Computed values

PBEsol run on VTlF2 in R-3m, (11-20) surface, 9.8 Å film finished: net spin moment = 0.7 μ_B/atom
r²SCAN+D3(BJ)-ATM run on La3NTe3 in C2/m, P-on-N substitution (PN), substitution level 1/4 finished: substitution energy = 2.2 eV
r²SCAN+SOC run on Cu2LiSbSe4 in I-42m, Pb-on-Sb substitution (PbSb), substitution level 1/4 (remark: doubtful: it includes the strain energy of another functional's geometry) finished: substitution energy = 0.0 eV
HSE06 run on Br6CuMn in C2/m, neutral native Br interstitial (Br_i), supercell size: 24 atoms (remark: doubtful) finished: total spin moment per cell = 7 μB, maximum site-projected spin moment = 3.932 μB
PBEsol+DMFT run on Co3Fe2Ge (10-10) surface in P-3m1, film thickness 6.9 Å finished: largest lasting magnetic moment of any d shell in the paramagnetic regime = 2.776 μB, highest instantaneous on-site magnetic moment of the d electrons = 2.918 μB
PBEsol run on Na2RaS4Si in I-42m finished: median optical transition energy = 6.502 eV
r2SCAN run on Co3Fe4Ni in Pmmm, neutral Co-site vacancy (VCo) (14-fold site), supercell size: 32 atoms finished: electronic density of states near the Fermi level (within about 0.4 eV) = 0.697 states/eV per atom, electron spin polarization in an energy window around EF = -60.28 %, total spin moment per cell = 72.04 μB, maximum site-projected spin moment = 3.178 μB
r²SCAN+D3(BJ) run on S3Se2TeZn6 in Cm, Cl-on-S substitution (ClS) (site 2 of 3), substitution level 1/9 finished: substitution energy = 1.8 eV
HSE06 run on Co6MgP4 in P-6m2, S-on-P substitution (SP) (9-fold site), substitution level 1/12 (remark: doubtful: it includes the strain energy of another functional's geometry) finished: substitution energy = 1.6 eV
HISS run on MoS3SeSn in C2/m, nanosheet, layer count 1 (remark: doubtful) finished: ionization potential = 6.4 eV
r²SCAN+rVV10 run on Ag4CdGe2S7 in Cc, Te substituting for S (site 6 of 7), 1 in 14 finished: substitution energy = 0.7 eV
HSE06 run on Al2Ge2O7 in P2_1/m, Sb-on-Ge substitution (SbGe) (site 1 of 2), substitution level 1/8 finished: a = 4.924 Å, b-axis lattice constant = 6.877 Å, lattice constant c = 7.682 Å, average distance from the dopant site to its 4 nearest neighbors = 1.989 Å, atomic volume change ΔΩ/Ω0 = 1.496 %
rSCAN run on MgSn5Te6 in C2/m (remark: doubtful: the gap is so narrow that the bands may be inverted) finished: average electron effective mass = 0.22 mₑ
PET-OMat-S (machine-learned potential) run on Bi2CdMg3Sb2Sr2 in Cm finished: incompressibility = 35 GPa
HSE06 run on HfZnZr4 (110) surface in P4/mmm, film thickness 4.4 Å (remark: doubtful: it includes the strain energy of another functional's geometry) finished: surface energy σ = 1.5 J/m2
PBEsol run on Ag12Au2In5, film, in (100) orientation,, approximately 13 Å thick, indexed in the ordered unit cell, with Al on the outermost In sites finished: electronic density of states near the Fermi level (within about 0.2 eV) = 0.354 states/eV per atom
LDA run on InSb5Te9 in Cm, nanosheet, 2 layers thick (remark: doubtful) finished: ionization potential = 5.1 eV
vdW-DF2 run on ScAuCuGa in F-43m, Ag substituting for Cu, 1 in 8 finished: substitution energy = 0.1 eV
PBEsol run on Sc2InS, (11-20) film, about 9 Å thick (on the ordered crystal's own axes) finished: electronic density of states near the Fermi level (within about 0.2 eV) = 0.776 states/eV per atom
r2SCAN run on bismuth indate (BiInO3) in R3c, Ge-on-Bi substitution (GeBi), substitution level 1/8 finished: substitution energy = 1.1 eV
r2SCAN run on As4MoTa in Cm, Zr-on-Ta substitution (ZrTa), substitution level 1/6 finished: substitution energy = -1.0 eV
PBEsol run on UFeC2 in P4/nmm, Lu substituting for U, 1 in 8 finished: substitution energy = -0.4 eV
PBEsol run on HfIrNb2O8 in Cmmm, neutral native O interstitial (O_i), relative to the pure elements, supercell of 24 atoms finished: defect formation enthalpy ΔHf = -0.2 eV
r2SCAN run on Ba3H4S2Sr in Cm finished: average bond length from Ba to its 4 closest atoms = 2.737 Å, average bond length from Sr to its 4 closest atoms = 2.631 Å
r2SCAN run on Co3In2O8 in C2/m finished: polycrystalline longitudinal sound velocity = 6.805 km s⁻¹, transverse acoustic velocity vT in polycrystalline form = 3.400 km s⁻¹, θD from the mean sound velocity = 520.5 K
r2SCAN run on AuSbSn2 (10-10) surface in R-3m, film thickness 7.3 Å finished: surface energy σ = 0.4 J/m2
r2SCAN run on Ge2NbO6Y (010) surface in Amm2, film thickness 12.4 Å finished: surface energy σ = 0.6 J/m2
HSE06 run on MgSb2Sr2 (100) surface in Cmc2_1, film thickness 9.5 Å finished: nearest-neighbor distance averaged over all atoms = 2.984 Å, distance between the top and bottom atomic planes of the slab = 7.571 Å, shortest nearest-neighbor distance = 2.773 Å
MACE-MPA-0 (machine-learned potential) run on Ag12Au3In in Fmm2 finished: formation energy from the elements = 0.0 eV per atom
r2SCAN run on HfSe3Tl2 in P2_1/m, nanosheet, 2 layers thick finished: ionization potential = 4.0 eV
GFN1-xTB (tight binding) run on PtSe in Fm-3m finished: calculated band gap = 0.0 eV
HSE06 run on Al2Ni3 in Fdd2 finished: electronic density of states near the Fermi level (within about 0.4 eV) = 0.358 states/eV per atom